Calculated properties

Crystal; Symmetry; Case; Method; Volume [Å³ per atom]
TiTaRu4Al2; P4/mmm; -; optB88-vdW; 14
Au₂KPSe₄; I222, no. 23; pressure: 6 GPa; HSE; 24